First-principles data

Calculations on Li on Ta's site in Li4TaNb3O12 [R3] (in the growth that favours it most) with r²SCAN with HSE06 band edges yield a formation energy with Fermi level at valence band top (charge -4) of 13.20 eV.
Calculations on substitutional vanadium on the germanium site in rhombohedral ordered GeTe0.875Se0.125 [R3m, No. 160] (Wyckoff site 3a, x = 0, y = 0, z = 0.5) with r²SCAN+rVV10 with HSE06 band edges yield a unpaired electrons (charge 0) of 3.
Calculations on tetragonal MgIn8(301) [I4/mmm, No. 139] (outermost layer MgIn8, subsurface MgIn8) with r2SCAN meta-GGA yield an outer atoms move out from slab middle (In) of -0.10 Å and an outer atoms move out from slab middle (Mg) of -0.28 Å.
With r²SCAN+rVV10, we obtain for GaVSe3 [P21/m] a layer electron affinity of 5.11 eV, a layer thickness between outermost nuclei of 7.06 Å, a layer spacing in the crystal of 9.82 Å and a shortest contact between layers of 3.69 Å.